First-principles data

With TPSS, we obtain for BeOsSi (I4mm, no. 107) a calculated VBM–CBM gap of 0.49 eV.